crystal; symmetry; theory; result
GdZn₃O₄; P-3m1; r²SCAN; formation energy -2.02 eV per atom
WRe₂Fe₈Be₄Si; P4/mmm; r²SCAN; volume 11.3 Å³ per atom